First-principles data

Task: estimate the optB88-vdW result for Ir$_2$RuW (Cmcm).
Answer: density of states N(E) averaged over approximately E$_F$ ± 0.2 eV 0.420 states/eV per atom